Calculated properties

LDA predicts that PbSnSTe in R3m (biaxial ε_∥ = -1.5%, (0001) plane) has a volume of 26.9 Å³/atom.